{"compound": "SiBrCl3 adsorbed on Si-terminated TiSi(210) (axes b < c < a)", "method": "detailed balance with unit sticking on optB88-vdW//rev-vdW-DF2", "remark": "the same calculation in rev-vdW-DF2 missed its lab check on binding energies", "log10(kd/s⁻¹) for desorption at 200 °C": 9.1, "log10(kd/s⁻¹) for desorption at 300 °C": 10.3, "log10(kd/s⁻¹) for desorption at 400 °C": 11.1}
{"compound": "CH3NC(CH3)NCH2 adsorbed on Ru(10-11)", "method": "detailed balance with unit sticking on r2SCAN+rVV10//rev-vdW-DF2", "remark": "the same calculation in rev-vdW-DF2 missed its lab check on binding energies", "log10(kd/s⁻¹) for desorption at 200 °C": -25.3, "log10(kd/s⁻¹) for desorption at 300 °C": -17.6, "log10(kd/s⁻¹) for desorption at 400 °C": -12.2}
{"compound": "C2H4 adsorbed on Si-terminated tetragonal WSi2(112)", "method": "detailed balance with unit sticking on rev-vdW-DF2", "remark": "this method missed its lab check on binding energies", "log10(kd/s⁻¹) for desorption at 200 °C": 3.0, "log10(kd/s⁻¹) for desorption at 300 °C": 5.4, "log10(kd/s⁻¹) for desorption at 400 °C": 7.1}
{"compound": "HCHO_ads on molybdenum (110)", "method": "detailed balance with unit sticking on rev-vdW-DF2", "remark": "this method missed its lab check on binding energies", "log10(kd/s⁻¹) for desorption at 200 °C": -7.7, "log10(kd/s⁻¹) for desorption at 300 °C": -3.4, "log10(kd/s⁻¹) for desorption at 400 °C": -0.4}
{"compound": "AlH2(dmap) adsorbed on Cu(111)", "system": "dmap: 1-dimethylamino-2-propoxide", "method": "detailed balance with unit sticking on r2SCAN+rVV10//rev-vdW-DF2", "remark": "the same calculation in rev-vdW-DF2 missed its lab check on binding energies; some starts fell apart, so it may be short-lived", "log10(kd/s⁻¹) for desorption at 200 °C": -4.4, "log10(kd/s⁻¹) for desorption at 300 °C": -0.6, "log10(kd/s⁻¹) for desorption at 400 °C": 2.0}
{"compound": "AlH2(Me-amd) adsorbed on Ir(111)", "system": "Me-amd: N,N'-dimethylacetamidinate", "method": "detailed balance with unit sticking on r2SCAN+rVV10//rev-vdW-DF2", "remark": "the same calculation in rev-vdW-DF2 missed its lab check on binding energies; a bond is so stretched that an adsorbate may be little more than its pieces", "log10(kd/s⁻¹) for desorption at 200 °C": -32.6, "log10(kd/s⁻¹) for desorption at 300 °C": -23.9, "log10(kd/s⁻¹) for desorption at 400 °C": -17.8}
{"compound": "atomic I adsorbed on Al-terminated θ-CuAl2(001)", "method": "detailed balance with unit sticking on rev-vdW-DF2", "remark": "this method missed its lab check on binding energies", "log10(kd/s⁻¹) for desorption at 200 °C": -16.0, "log10(kd/s⁻¹) for desorption at 300 °C": -10.8, "log10(kd/s⁻¹) for desorption at 400 °C": -7.2}
{"compound": "surface-bound HBr on silicon-terminated NbSi2(10-12)", "method": "detailed balance with unit sticking on r2SCAN+rVV10//rev-vdW-DF2", "remark": "the same calculation in rev-vdW-DF2 missed its lab check on binding energies", "log10(kd/s⁻¹) for desorption at 200 °C": 11.8, "log10(kd/s⁻¹) for desorption at 300 °C": 12.2, "log10(kd/s⁻¹) for desorption at 400 °C": 12.4}